cubic boron nitride, Ta in an interstitial position (Ta_i) | HSE06 hybrid DFT (remark: the guest may have taken a host atom's site) | Ta–N nearest-neighbour bond length for charge +3: 1.84 Å | Ta–N nearest-neighbour bond length for charge 0: 1.86 Å
Al7BN8 (Cm), Ta in an interstitial position (Ta_i), an ordered alloy | r2SCAN meta-GGA | Ta–N nearest-neighbour bond length for charge +5: 1.86 Å | Ta–B nearest-neighbour bond length for charge 0: 1.94 Å | Ta–B nearest-neighbour bond length for charge -1: 1.91 Å | Ta–B nearest-neighbour bond length for charge -2: 1.95 Å